Simulation summary

crystal  case  functional  remark  Rh 3d5/2 XPS peak position on a Fermi-referenced binding-energy scale calibrated with one measured line [eV]  Rh 3d5/2 relative binding energy (substrate line set to zero) [eV]
bare Rh(111)  surface Rh atom (bonded to 9 Rh, and to S of the adsorbate; 0.1 Å above the adsorbate-free surface's top heavy atom; one of 2 alike) beside intact adsorbed BuSH, coverage 1.01 per nm²  PBEsol ΔSCF on r2SCAN+rVV10 geometries  its lab check passed, but had no case like this; at best metastable, as a reacted form is lower  307.04  -0.17